First-principles data

## Cu10InSn in C2/m
r2SCAN meta-GGA results
remark: doubtful
ΔE_mix vs. Cmmm Cu5Sn and Cmmm Cu5In: -2.014 meV/atom